r2SCAN+rVV10 run on native oxide of Co metal (wurtzite CoO(0001) model, 5.7 bridging OH groups per nm²), reaction [C6H5N]H* + Hf(NMe2)4 → [C6H5N]Hf(NMe2)3* + HNMe2 (Hf(NMe2)4 = tetrakis(dimethylamido)hafnium) at a full inhibitor layer of aniline (bound by aniline + OH* → C6H6N* + H2O; 3.6 per nm²), slab cell with a surface area of 1.40 nm² finished: shorter reacting H-N distance at the transition state = 1.03 angstrom, reacting H-N distance at the transition state (longer of two) = 2.26 angstrom, shorter reacting Hf-N distance at the transition state = 2.37 angstrom, reacting Hf-N distance at the transition state (longer of two) = 2.88 angstrom
r2SCAN+rVV10 run on amorphous HfO₂ surface bearing 6.7 OH groups per nm², reaction O-H* + Hf(NMe2)4 → O-Hf(NMe2)3* + HNMe2 (Hf(NMe2)4 = tetrakis(dimethylamido)hafnium) at a full inhibitor layer of trimethoxy(propyl)silane (bound by Si(nPr)(OMe)3 + H* → SiC5H13O2* + CH4O; 2.5 per nm²), less one molecule per cell,, slab cell with a surface area of 1.19 nm² (remark: one patch of a glass that a learned potential made) finished: transition-state H–N distance (reacting atoms) = 2.37 angstrom, transition-state Hf–O distance (reacting atoms) = 2.28 angstrom, transition-state O–H distance (reacting atoms) = 0.97 angstrom, transition-state Hf–N distance (reacting atoms) = 2.09 angstrom
r2SCAN+rVV10 run on amorphous Al2O3 with 7.2 OH per nm², reaction O-H* + Mo(NtBu)2(NMe2)2 → O-Mo(NtBu)2(NMe2)* + HNMe2 (Mo(NtBu)2(NMe2)2 = bis(tert-butylimido)bis(dimethylamido)molybdenum) at a full inhibitor layer of (dimethylamino)trimethylsilane (bound by SiMe3(NMe2) + H* → SiC3H9* + C2H7N; 2.7 per nm²), 1.11 nm² cell (remark: one patch of a glass that a learned potential made; the slab has a lower form) finished: transition-state H–N distance (reacting atoms) = 1.38 angstrom, transition-state Mo–O distance (reacting atoms) = 2.44 angstrom, transition-state O–H distance (reacting atoms) = 1.11 angstrom, transition-state Mo–N distance (reacting atoms) = 2.26 angstrom
r2SCAN+rVV10 run on bare Ru(0001), reaction [C4H9O3P]H* + HfCp(NMe2)3 → [C4H9O3P]Hf(C5H5)(NMe2)2* + HNMe2 (HfCp(NMe2)3 = (cyclopentadienyl)tris(dimethylamido)hafnium) at a full inhibitor layer of butylphosphonic acid (bound by BuPO3H2 → PC4H10O3* + ½ H2; 5.7 per nm²), less one molecule per cell,, 1.57 nm² cell (remark: an unconfirmed saddle; the reference layer relaxed to a lower form) finished: transition-state H–N distance (reacting atoms) = 1.02 angstrom, transition-state Hf–O distance (reacting atoms) = 2.80 angstrom, transition-state O–H distance (reacting atoms) = 2.09 angstrom, transition-state Hf–N distance (reacting atoms) = 2.32 angstrom
r2SCAN+rVV10 run on amorphous Si₃N₄, surface groups: 4.3 NH₂/nm² + 4.3 NH/nm², reaction N-H* + Hf(NEtMe)4 → N-Hf(NEtMe)3* + HNEtMe (Hf(NEtMe)4 = tetrakis(ethylmethylamido)hafnium) at a full inhibitor layer of butanal (bound by butanal → C4H8O*; 0.9 per nm²), slab cell with a surface area of 1.16 nm² (remark: one patch of a glass that a learned potential made; the slab has a lower form) finished: shorter reacting H-N distance at the transition state = 1.25 angstrom, reacting H-N distance at the transition state (longer of two) = 1.36 angstrom, shorter reacting Hf-N distance at the transition state = 2.27 angstrom, reacting Hf-N distance at the transition state (longer of two) = 2.50 angstrom
r2SCAN+rVV10 run on Cu₂O(100) slab with 5.6 bridge-bonded OH per nm² (native Cu oxide model), reaction O-H* + Hf(NMe2)4 → O-Hf(NMe2)3* + HNMe2 (Hf(NMe2)4 = tetrakis(dimethylamido)hafnium) at a full inhibitor layer of 3-hexyne (bound by hexyne + H* → C6H11*; 2.8 per nm²), slab cell with a surface area of 1.43 nm² finished: transition-state H–N distance (reacting atoms) = 1.07 angstrom, transition-state Hf–O distance (reacting atoms) = 2.74 angstrom, transition-state O–H distance (reacting atoms) = 1.58 angstrom, transition-state Hf–N distance (reacting atoms) = 2.28 angstrom
r2SCAN+rVV10 run on amorphous SiO₂ surface bearing 4.1 OH groups per nm², reaction O-H* + SiH(NMe2)3 → O-SiH(NMe2)2* + HNMe2 (SiH(NMe2)3 = tris(dimethylamino)silane) at a full inhibitor layer of (dimethylamino)trimethylsilane (bound by SiMe3(NMe2) + H* → SiC3H9* + C2H7N; 2.8 per nm²), less one molecule per cell,, slab cell with a surface area of 1.45 nm² (remark: an unconfirmed saddle; one patch of a glass that a learned potential made; the slab has a lower form) finished: transition-state H–N distance (reacting atoms) = 1.06 angstrom, transition-state Si–O distance (reacting atoms) = 2.34 angstrom, transition-state O–H distance (reacting atoms) = 1.62 angstrom, transition-state Si–N distance (reacting atoms) = 1.88 angstrom
r2SCAN+rVV10 run on hydroxylated (1̄11) surface of monoclinic ZrO₂, with 4.5 bridging OH groups per nm², reaction O-H* + Hf(NMe2)4 → O-Hf(NMe2)3* + HNMe2 (Hf(NMe2)4 = tetrakis(dimethylamido)hafnium) at a full inhibitor layer of ethanol (bound by EtOH + OH* → C2H5O* + H2O; 4.5 per nm²), less one molecule per cell,, slab cell with a surface area of 1.33 nm² finished: transition-state H–N distance (reacting atoms) = 1.52 angstrom, transition-state Hf–O distance (reacting atoms) = 2.14 angstrom, transition-state O–H distance (reacting atoms) = 1.08 angstrom, transition-state Hf–N distance (reacting atoms) = 2.26 angstrom
r2SCAN+rVV10 run on amorphous TiO₂ surface bearing 4.1 OH groups per nm², reaction O-H* + Hf(NMe2)4 → O-Hf(NMe2)3* + HNMe2 (Hf(NMe2)4 = tetrakis(dimethylamido)hafnium) at a full inhibitor layer of bis(dimethylamino)dimethylsilane (bound by SiMe2(NMe2)2 + H* → SiC4H12N* + C2H7N; 2.0 per nm²), less one molecule per cell,, slab cell with a surface area of 1.46 nm² (remark: an unconfirmed saddle; one patch of a glass that a learned potential made) finished: transition-state H–N distance (reacting atoms) = 1.94 angstrom, transition-state Hf–O distance (reacting atoms) = 2.34 angstrom, transition-state O–H distance (reacting atoms) = 0.98 angstrom, transition-state Hf–N distance (reacting atoms) = 2.16 angstrom
r2SCAN+rVV10 run on clean (111) surface of copper, reaction [C4H9O3P]H* + Hf(NEtMe)4 → [C4H9O3P]Hf(NEtMe)3* + HNEtMe (Hf(NEtMe)4 = tetrakis(ethylmethylamido)hafnium) at a full inhibitor layer of butylphosphonic acid (bound by BuPO3H2 → PC4H10O3* + ½ H2; 5.4 per nm²), less one molecule per cell,, slab cell with a surface area of 1.48 nm² (remark: an unconfirmed saddle; the reference layer relaxed to a lower form) finished: transition-state H–N distance (reacting atoms) = 1.03 angstrom, transition-state Hf–O distance (reacting atoms) = 3.00 angstrom, transition-state O–H distance (reacting atoms) = 1.85 angstrom, transition-state Hf–N distance (reacting atoms) = 2.34 angstrom
r2SCAN+rVV10 run on clean TiN(100) surface, reaction [C4H9O3P]H* + Hf(NMe2)4 → [C4H9O3P]Hf(NMe2)3* + HNMe2 (Hf(NMe2)4 = tetrakis(dimethylamido)hafnium) at a full inhibitor layer of butylphosphonic acid (bound by BuPO3H2 → PC4H10O3* + ½ H2; 5.6 per nm²), less one molecule per cell,, slab cell with a surface area of 1.78 nm² (remark: an unconfirmed saddle) finished: transition-state H–N distance (reacting atoms) = 1.02 angstrom, transition-state Hf–O distance (reacting atoms) = 2.84 angstrom, transition-state O–H distance (reacting atoms) = 2.08 angstrom, transition-state Hf–N distance (reacting atoms) = 2.36 angstrom
r2SCAN+rVV10 run on amorphous Ta₂O₅ surface bearing 4.7 OH groups per nm², reaction [C4H9O3P]H* + Hf(NMe2)4 → [C4H9O3P]Hf(NMe2)3* + HNMe2 (Hf(NMe2)4 = tetrakis(dimethylamido)hafnium) at a full inhibitor layer of butylphosphonic acid (bound by BuPO3H2 + OH* → PC4H10O3* + H2O; 4.7 per nm²), slab cell with a surface area of 1.27 nm² (remark: an unconfirmed saddle; one patch of a glass that a learned potential made; the slab has a lower form) finished: transition-state H–N distance (reacting atoms) = 1.36 angstrom, transition-state Hf–O distance (reacting atoms) = 4.33 angstrom, transition-state O–H distance (reacting atoms) = 1.17 angstrom, transition-state Hf–N distance (reacting atoms) = 2.18 angstrom